Crystal  Symmetry  System  Theory  Remark  Result
InTe  R-3m  -2.4% biaxial strain parallel to (0001)  PET-OMAD-S+D3(BJ) (machine-learned potential)  -  strain-induced change in total energy 7.781 meV per atom; average in-plane stress (tensile positive) -1.607 GPa
Pt₅SiAs  P4/mmm  -  GGA-PBEsol  doubtful: the cell is unstable against strain in DFT  c11 202.9 GPa; c12 280.4 GPa; c13 184.1 GPa; c33 263.9 GPa; c44 18.67 GPa
SiSeS  I2₁2₁2₁  -  PET-OMAD-S (machine-learned potential)  -  Hill-averaged shear modulus G_H 18.23 GPa; VRH Young's modulus 43.90 GPa; highest Γ-point phonon frequency of the simulation cell 521.5 cm⁻¹; mixing enthalpy with respect to I-42d SiS₂ and I-42d SiSe₂ 6.910 meV per atom; Poisson's ratio (Voigt–Reuss–Hill average) 0.204; longitudinal wave speed c_L in a polycrystal 3.878 km s⁻¹
GaGeSb  R-3m  -  DFT-LDA  -  ΔE_f -0.01 eV atom⁻¹
Cd₂HgS₂Se  Cm  -  Stillinger-Weber (force field)  -  highest Γ-point phonon frequency of the simulation cell 364.9 cm⁻¹
LiAgAl₂S₄  I-4  -  PET-MAD-S 1.6 (machine-learned potential)  -  Hill-averaged shear modulus G_H 21.96 GPa; VRH Young's modulus 58.08 GPa; c11 74.52 GPa; c12 41.03 GPa; c13 46.90 GPa; c33 71.67 GPa
SrMgAgSn₂  F222  -  DFT-LDA  -  near-Fermi-level density of states (DOS, window half-width ≈ 0.4 eV) 0.235 states/eV per atom
Cu2HgSnSeTe3  Cm  -  MACE-MPA-0 (machine-learned potential)  -  volume 29.8 Å3/atom